DFT results

Task: estimate the transition-state theory on r²SCAN+rVV10 (no better than guessing on published processes) result for the initial uptake of MoOCl4 with no inhibitor on bare Mo(110) versus α-cristobalite SiO2(101) with 4.9 Si-H per nm² (precursor at 10 Pa) (remark: this method missed its lab check on sticking probabilities; first steps on ideal surfaces, not a film's selectivity; the limits are for a further step that takes 1 s or no time; this approach missed its lab check on selectivity; uptake on Mo(110) may be too high).
Answer: lower limit of log10 of the uptake rate on Mo(110) over that on H-terminated cristobalite (250 °C) 11.3, lower limit of log10 of the uptake rate on Mo(110) over that on H-terminated cristobalite (400 °C) 9.8, lower limit of log10 of the uptake rate on Mo(110) over that on H-terminated cristobalite (550 °C) 8.8, upper limit of log10 of the uptake rate on Mo(110) over that on H-terminated cristobalite (250 °C) 13.4, upper limit of log10 of the uptake rate on Mo(110) over that on H-terminated cristobalite (400 °C) 14.1 and upper limit of log10 of the uptake rate on Mo(110) over that on H-terminated cristobalite (550 °C) 14.8